{"formula": "normal Ge-Ge bond in the near-interface region of GeO₂ on (001)-oriented Ge (model 2)", "case": "0.0 Å into the Ge from interface 1, total charge 0, reaction: Ge-Ge + H2O → Ge-OH + H-Ge", "xc": "r2SCAN+rVV10", "remark": "one path at one site in one model; the bonds that change differ from those named; not checked against measurements", "relative energy of the initial state (zero: separated neutral site and H₂O gas molecule) [eV]": -0.46, "apparent activation energy relative to the separated neutral site and gas-phase H₂O [eV]": 1.27, "E_FS relative to neutral site + H₂O(g) [eV]": 0.29}
{"formula": "lone calcium adatom on suspended monolayer 1H-MoTe₂ with a molybdenum monovacancy", "case": "adsorption site, 62-atom periodic sheet", "xc": "r2SCAN+rVV10", "highest occupied level relative to vacuum on the atom side [eV]": -3.99, "E_LUMO vs. vacuum level on the side with the atom [eV]": -3.66}
{"formula": "Sn-doped AlAs (F-43m, 6.8×10²⁰ cm⁻³, 3.12% of Al sites substituted)", "case": "regularly spaced neutral dopants, constrained to the pristine r2SCAN cell, no SO coupling", "xc": "TASK on r2SCAN geometries", "remark": "not checked against measurements; dopant states pin the Fermi level, so the carrier count is an estimate", "M_tot per dopant [Bohr magnetons]": 0.78, "on-site magnetic moment of tin [Bohr magnetons]": 0.12, "magnetic moment on the atoms neighboring Sn [Bohr magnetons]": 0.20}
{"formula": "amorphous multicomponent oxide with In, Ga and Zn cations in a mole ratio of 2:1:3", "case": "In atom (with a share of the trapped electrons; neighbours O at 2.16, 2.17 and 2.19 Å; nearest metal Zn at 2.62 Å; 4.66 Å from the defect) at interstitial H (charge -1; as a hydroxyl; nearest metals Zn at 2.1 Å, Zn at 2.3 Å, Zn at 2.4 Å, In at 2.5 Å and In at 2.7 Å)", "xc": "r2SCAN", "remark": "such values missed their lab check, which had only other elements; a learned potential made the glass; the structure isn't a minimum in HSE06; metals trap two of the electrons, and in HSE06 such forms are almost never as stable as charge +1; includes a lasting rearrangement of the glass", "nuclear quadrupole interaction constant C_Q(¹¹⁵In) [MHz]": -305, "η (EFG)": 0.37}
{"formula": "reaction Mo(C6H6)2(g) + Si2H6(g) → MoSi2(s) + C6H6(g) + 3 C2H2(g) + 3 H2(g)", "xc": "ωB97M-V with measured sublimation enthalpies and rev-vdW-DF2's formation energy of the solid", "remark": "this method missed its lab check", "ΔH_rxn(298 K) [eV]": 2.45}
{"formula": "reaction NO* → N* + O* on Al/Cu-terminated θ-CuAl2(101)", "xc": "rev-vdW-DF2", "remark": "this method missed its lab check", "activation barrier relative to the adsorbed reactant [eV]": 0.06}
{"formula": "Ge(001) 2×1 surface without co-adsorbates", "case": "reaction SiCl3* → SiCl2* + Cl* (decomposition of an adsorbed fragment; the group's Cl moves to a surface Ge atom that is two bonds from its site, and its Si atom bonds to a surface Ge atom that is two bonds from its site) at the two atoms of one dimer (Ge-SiCl3 and Ge-Cl), slab model with a 2.56 nm² lateral cell", "xc": "transition-state theory on r2SCAN+rVV10", "remark": "this method missed its lab check on barriers; a state with two lone dangling bonds may have a lower, spin-polarized form; the saddle may be that of another motion", "log10[k(300 °C)/s⁻¹]": 2.6, "log10[k(400 °C)/s⁻¹]": 4.1, "log10[k(500 °C)/s⁻¹]": 5.3}
{"formula": "the aqueous cleavage of the Si-F bond of Si(SiH3)3-F (a cluster model of silicon after a halogen's etch) by water", "case": "4 further explicit waters, in pure water, associative path", "xc": "LC-ωPBE-D3(BJ)/SMD//B3LYP-D4", "remark": "this method missed its lab check; no saddle was found, so a constrained structure stands in for it", "ΔG‡(TS1) vs. separated reactants (Si–O formation, 25 °C) [kJ mol⁻¹]": 35.6}
{"formula": "hydroxylated monoclinic HfO₂(-111), OH_t = 2.3 nm⁻² and OH_br = 2.3 nm⁻² (t = terminal, br = bridging)", "case": "etch step *Hf + *OH + HF(g) + HF(g) → *Hf-F + HF(g) + H2O(g) (HF turning OH into H2O, with a second HF as the proton's relay), periodic surface cell, 1.31 nm² in area", "xc": "HSE06-D3(BJ)//r2SCAN+rVV10", "remark": "not checked against measurements; a better way to the gas may need less", "E_des of both gaseous products [eV]": 2.28}
{"formula": "m-ZrO₂", "case": "Ta_Zr–Va_O complex, charge +1, on the O site with 4 Zr at 2.15 to 2.27 Å, atom: Zr with 6 O at 2.05 to 2.25 Å, 2.2 Å from the defect", "xc": "PBEsol ΔSCF on r2SCAN geometries", "remark": "such values missed their lab check, which had only other elements", "E_B(Zr 3d) − E_B(Zr 3d, perfect crystal) [eV]": -0.57}
{"formula": "Ni4 W1", "sg": "I4/m", "case": "(101)-oriented single crystal, current direction [11-1], completely diffuse boundary scattering at the surfaces", "xc": "r2SCAN + a Boltzmann size-effect model", "remark": "not checked against measurements; its bulk resistivity comes from a calculation that missed its lab check", "square-wire resistivity at 295 K and 5 nm linewidth [micro-ohm cm]": 59.7, "square-wire resistivity at 295 K and 10 nm linewidth [micro-ohm cm]": 44.7, "square-wire resistivity at 295 K and 20 nm linewidth [micro-ohm cm]": 37.2}
{"formula": "clean Co(0001)", "case": "C atom (bonded to 3 H and Al) of intact adsorbed AlMe2Cl, at a coverage of 1.19/nm²", "xc": "r2SCAN on r2SCAN+rVV10 geometries", "remark": "partly dissociated, with a bond stretched by over 18%; at best metastable, as a reacted form is lower; the hole is probably overscreened in this small cell", "Bader charge of C with the core hole (hole charge included) [e]": -1.35, "adsorbate's uptake of Bader electrons in response to core ionisation (overstates the charge transfer)": 0.69}
{"formula": "isolated slab of 6 cation layers cleaved from bulk rutile TiO₂ (P42/mnm) along the (110) plane", "case": "2 × 1 lateral supercell, no passivation, Lu_Ti ×2 and V_O ×1 per 38 Å² cell, dopants in the mid-slab layers", "xc": "LDA on r2SCAN+rVV10 geometries", "remark": "not checked against measurements", "solution energy (taking up bixbyite Lu2O3 and giving off rutile TiO2) [eV per Lu]": 1.138, "magnitude of the dopant-induced change in the vacuum potential step across the slab [eV]": 0.83}
{"formula": "vapor-phase conversion of Al(CH₃)₂Cl and BBr₃ into Al(CH₃)BrCl and BBr₂CH₃ by exchange of ligands", "xc": "PW6B95-D3(BJ)//ωB97X-D3(BJ)", "remark": "not checked against measurements", "298 K activation enthalpy for the singlet channel measured from the separated-reactant asymptote [kJ mol⁻¹]": 6.5}
{"formula": "diffusion of the pair of substitutional S and a vacancy on Al sites along the Σ3 (111)[1-10] symmetric tilt grain boundary in CsCl-type RhAl", "xc": "RPBE", "remark": "not checked against measurements", "[1-10] migration barrier [eV]": 1.33, "[11-2] migration barrier [eV]": 1.33, "minimum migration barrier over directions, relative to the bulk value [eV]": -0.54, "migration barrier in the easiest direction minus the bulk's, plus the segregation energy [eV]": -2.27}
{"formula": "clean InAs(110)", "case": "reaction H2O → OH* + H* (dissociative adsorption), slab model with a 1.57 nm² lateral cell", "xc": "HSE06-D3(BJ)//r2SCAN+rVV10", "remark": "r2SCAN+rVV10 missed its lab check on barriers", "activation barrier relative to the adsorbed state [eV]": 1.70, "energy of the transition state above the separated reactants [eV]": 0.88, "backward reaction barrier [eV]": 0.57}